Simulation summary

According to EAM (force field), CuAu3 in P6_3/mmc, #194 has a ΔH_mix from the P63/mmc end members Cu and Au of -67.96 meV atom⁻¹.